Σ19 (331)[1-10] symmetric tilt grain boundary in fluorite CoSi2 by r2SCAN + Landauer transport (remark: this method missed its lab check on pure metals' clean boundaries) => area-specific resistance 1.14 fΩ m², average reflection probability R 47.8 %, area-normalised Landauer conductance, G/A 0.4205 ×10¹⁵ S/m²
the bcc Mo(110) / 3 atomic planes of N-terminated rock-salt TiN(111) / hcp Ru(0001) junction, listed from the bottom up, matched at 14:12:15 surface cells, strained by up to 3.8%, each crystal's close-packed rows turned from the last one's by 0° then 19° by r2SCAN + Landauer transport (remark: this method missed its lab check on sharp joins of pure metals; an idealized interface) => area-specific resistance 3.22 fΩ m², mean electron reflectivity seen from the lower Mo 78.9 %, average electron reflection coefficient, incident from the top Ru 84.9 %, area-normalised Landauer conductance, G/A 0.2539 ×10¹⁵ S/m²
Al-on-Ru substitutional defect at a CsCl-type RuAl asymmetric grain boundary (Σ27, 35.4°, (1 -4 1)/(-11 -4 5)), lowest-energy of the configurations sampled, 3.53 antisite atoms nm⁻² by LAK + Landauer transport (remark: the same calculation in r2SCAN missed its lab check on pure metals' clean boundaries) => area-specific resistance 1.90 fΩ m², mean reflection coefficient for electrons arriving from the (1 -4 1) grain 71.1 %, mean reflection coefficient for electrons arriving from the (-11 -4 5) grain 72.1 %, area-normalised Landauer conductance, G/A 0.3764 ×10¹⁵ S/m²
bcc Mo(110) / FeB-type HfSi(010) junction, stacking from bottom to top, 10:2 coincidence cell, strain ≤ 2.8%, close-packed rows rotated by 4° from one crystal to the next by LAK + Landauer transport (remark: the same calculation in r2SCAN missed its lab check on sharp joins of pure metals; an idealized interface; may not be converged; a lower structure may exist) => area-specific resistance 6.16 fΩ m², mean electron reflectivity seen from the lower Mo 89.3 %, mean R for electrons entering the interface from the upper HfSi 54.9 %, area-normalised Landauer conductance, G/A 0.1171 ×10¹⁵ S/m²
Σ11 (554)/(-1-18)[1-10] asymmetric tilt grain boundary in bcc Mo by LAK + Landauer transport (remark: the same calculation in r2SCAN missed its lab check) => area-specific resistance 1.16 fΩ m², mean reflection coefficient for electrons arriving from the (554) grain 57.2 %, mean reflection coefficient for electrons arriving from the (-1-18) grain 58.4 %, area-normalised Landauer conductance, G/A 0.4967 ×10¹⁵ S/m²
Σ5 (110)/(7-10)[001] asymmetric tilt grain boundary in rock-salt TiN by PBEsol + Landauer transport (remark: the same calculation in r2SCAN missed its lab check on pure metals' clean boundaries) => area-specific resistance 1.82 fΩ m², mean reflection coefficient for electrons arriving from the (110) grain 70.1 %, mean reflection coefficient for electrons arriving from the (7-10) grain 67.0 %, area-normalised Landauer conductance, G/A 0.3759 ×10¹⁵ S/m²
Ta-terminated rock-salt TaN(111) / MnP-type NiSi(010) junction, stacking from bottom to top, 10:3 coincidence cell, strain ≤ 1.7%, close-packed rows rotated by 7° from one crystal to the next by PBEsol + Landauer transport (remark: the same calculation in r2SCAN missed its lab check on sharp joins of pure metals; an idealized interface; may not be converged; a lower structure may exist) => area-specific resistance 2.24 fΩ m², mode-averaged reflection probability of electrons injected from the bottom TaN electrode 82.6 %, mean R for electrons entering the interface from the upper NiSi 47.8 %, area-normalised Landauer conductance, G/A 0.2915 ×10¹⁵ S/m²
asymmetric 35.4° grain boundary (1 -4 1)/(-11 -4 5) (Σ27) in fcc Al by PBEsol + Landauer transport (remark: the same calculation in r2SCAN missed its lab check; a form of nearly equal energy has another resistance) => area-specific resistance 0.336 fΩ m², mean reflection coefficient for electrons arriving from the (1 -4 1) grain 34.3 %, mean reflection coefficient for electrons arriving from the (-11 -4 5) grain 33.3 %, area-normalised Landauer conductance, G/A 1.005 ×10¹⁵ S/m²
bcc-W(110)/rs-TaN(111)/bcc-W(110) with an Ta-terminated, 11-atomic-layer TaN film, bottom layer first, near-coincidence cell with 6, 5 and 6 surface unit cells, strain no more than 1.3%, twist angles between neighbouring crystals' close-packed directions θ_1 = 19°, θ_2 = 19° by r2SCAN + Landauer transport (remark: this method missed its lab check on sharp joins of pure metals; an idealized interface) => area-specific resistance 3.53 fΩ m², average reflection probability R 74.3 %, area-normalised Landauer conductance, G/A 0.2108 ×10¹⁵ S/m²
the bcc Nb(110) / fcc Ir(111) junction, listed from the bottom up, matched at 5:6 surface cells, strained by up to 0.6%, each crystal's close-packed rows turned from the last one's by 19° by r2SCAN + Landauer transport (remark: this method missed its lab check; an idealized interface) => area-specific resistance 0.786 fΩ m², mean electron reflectivity seen from the lower Nb 59.2 %, average electron reflection coefficient, incident from the top Ir 60.0 %, area-normalised Landauer conductance, G/A 0.7580 ×10¹⁵ S/m²
CsCl-type NiAl(110) / Al-terminated θ-CuAl2(110) junction, stack given from the bottom up, 7/4 in-plane cell matching, maximum strain 2.6%, parallel close-packed rows by r2SCAN + Landauer transport (remark: this method missed its lab check on sharp joins of pure metals; an idealized interface; may not be converged; a lower structure may exist) => area-specific resistance 0.949 fΩ m², mode-averaged reflection probability of electrons injected from the bottom NiAl electrode 51.5 %, mean R for electrons entering the interface from the upper CuAl2 42.9 %, area-normalised Landauer conductance, G/A 0.4975 ×10¹⁵ S/m²
72° asymmetric boundary in hcp ruthenium where an (13 -9 -4 1) plane meets an (-12 5 7 9) plane by PBEsol + Landauer transport (remark: the same calculation in r2SCAN missed its lab check) => area-specific resistance 0.783 fΩ m², mean reflection coefficient for electrons arriving from the (13 -9 -4 1) grain 52.1 %, mean reflection coefficient for electrons arriving from the (-12 5 7 9) grain 57.1 %, area-normalised Landauer conductance, G/A 0.6973 ×10¹⁵ S/m²